Crystal, Case, Method, Remark, Result
monoclinic Ga2O3, "substitutional Sn impurity at the Ga site paired with a substitutional Be impurity at the Ga site, charge +1, spin 1/2, on the Ga site with 4 O at a mean 1.84 Å and the Ga site with 6 O at a mean 2.00 Å, about Cs symmetry, nucleus: O with 1 Be at 1.95 Å and 2 Ga at 2.10 Å, with the most spin", r2SCAN on HSE06 geometries, in a test radical the isotropic part was over 25% off the all-electron value, ¹⁷O isotropic hyperfine coupling constant -102 MHz; anisotropic part b of the ¹⁷O hyperfine interaction (A∥ = a_iso + 2b) -124 MHz
amorphous InGaZnO4, "reaction Zn-O + NH3 → Zn-NH2 + H-O of one molecule with one Zn-O bond, at one 1.97 Å bond picked as typical, with the attacked Zn bonded to 5 O, and the leaving O to 1 Zn and 3 In at angles of 92°, 115° and 139° to the bond", r2SCAN+rVV10, a learned potential made the glass; other bonds change too; the attacked bond doesn't fully break, ΔZPE‡ relative to the separated gas molecule and glass host 0.10 eV; ZPE(products) − ZPE(free reactant molecule) − ZPE(empty glass) 0.11 eV